| Crystal | Space group | System | Theory | Remark | Result |
|---|---|---|---|---|---|
| MoO$_{6}$W | P4/n | +2.4% biaxial strain parallel to (001) | GGA-PBEsol | doubtful | E$_{strain}$ 4.987 meV atom⁻¹ |
| Ga$_{2}$PSb | P$\bar{4}$m2 | +3% biaxial strain parallel to (001) | PET-OMAD-S (machine-learned potential) | - | E$_{strain}$ 12.31 meV atom⁻¹; avg. in-plane stress (+ = tension) 2.560 GPa |
| C$_{5}$Mo$_{2}$Si$_{2}$Ti | R3m | +4.5% [1$\bar{1}$00] uniaxial strain, lateral dimensions fixed | SevenNet-0 (machine-learned potential) | - | E$_{strain}$ 20.62 meV atom⁻¹; σ (uniaxial, tension positive) 12.29 GPa |
| Cd6ZnSTe6 | Cm | -0.5% biaxial strain in the (100) plane | Stillinger-Weber (force field) | - | E$_{strain}$ 0.436 meV atom⁻¹; avg. in-plane stress (+ = tension) -0.437 GPa |